The band of the torsion of CH3 bonded to N (mixed with the antisymmetric Hf-N stretch of N bonded to two C and Hf; rock of CH3 bonded to N; one mode per cell) at the reacting site before the step O-H* + O-Hf(C5H5)(NMe2)2* → (O)2Hf(C5H5)(NMe2)* + HNMe2 (earlier: HfCp(NMe2)3 binds at O-H and loses NMe2 as HNMe2) on amorphous SiO2 with 4.1 OH per nm² (1.5 nm² cell) was studied in rev-vdW-DF2 (remark: such values missed their lab check in r2SCAN+rVV10; one small patch, and a learned potential made the glass), where its harmonic frequency equals 327 1/cm.